First-principles data

crystal & space group & functional & reflectivity for light of wavelength 450 nm [%] & reflectivity for light of wavelength 550 nm [%] & reflectivity for light of wavelength 633 nm [%] & reflectivity for light of wavelength 650 nm [%] \\
\hline
MgTaSn & P4/nmm & r²SCAN & 45 & 48 & 48 & 47 \\
As₂EuO₆ & P-31m & r²SCAN & 10 & 8 & 6 & 6 \\
Bi₃O₇Sc & C222₁ & r²SCAN & 15 & 20 & 20 & 19 \\
Y2MgGeC & P4/mmm & r²SCAN & 42 & 48 & 45 & 45 \\
IrV₅ & Cmmm & r²SCAN & 56 & 59 & 64 & 64 \\
Au6Zn8Sn & R-3 & r²SCAN & 67 & 65 & 69 & 70 \\
GeHf₂Si & Amm2 & r²SCAN & 47 & 48 & 50 & 51 \\
GaGeHf₂ & P2₁/m & r²SCAN & 47 & 48 & 48 & 48 \\
AgGa6Sn & P-1 & r²SCAN & 82 & 81 & 79 & 79 \\
Hf₂MgPd₉ & P4/mmm & r²SCAN & 65 & 59 & 56 & 56 \\
Ag₂Ba₄N & I4/mmm & r²SCAN & 37 & 27 & 35 & 35 \\
Ge₄NiPt₃Sr₂ & P-4m2 & r²SCAN & 49 & 56 & 64 & 66 \\
AgY₃Zn₈ & R3m & r²SCAN & 58 & 60 & 65 & 65 \\
Pd₅Sc₆ & Cmmm & r²SCAN & 23 & 48 & 58 & 61 \\
CuScSe₃Tl & P2₁/m & r2SCAN+rVV10 & 30 & 25 & 22 & 21 \\
AlAu₃La₂ & Fmmm & r²SCAN & 46 & 57 & 63 & 64 \\
Al₇GaSr₂ & P-4m2 & r²SCAN & 65 & 60 & 59 & 59 \\
CuGaScZr & F-43m & r²SCAN & 45 & 45 & 51 & 52 \\
Ir₂MnW & I4/mmm & r²SCAN & 59 & 58 & 57 & 57 \\
Ga₄Y & Imma & r²SCAN & 71 & 73 & 73 & 73 \\
Mo6AlGe & Pm-3 & r²SCAN & 57 & 59 & 59 & 59 \\
HgBi2 & I4/mmm & r2SCAN+rVV10 & 66 & 77 & 77 & 76 \\
Ag₅Ga₃ & Immm & r²SCAN & 71 & 71 & 75 & 75 \\
Cu₂MgPd₈ & C2/m & r²SCAN & 58 & 63 & 66 & 67 \\